We ran LDA on a Ga_Zn center in Ni2ZnSe4 [I41/amd] (1 of 4 replaced) (remark: doubtful: it includes the strain energy of another functional's geometry) and found that its ΔE_sub is -0.06 eV.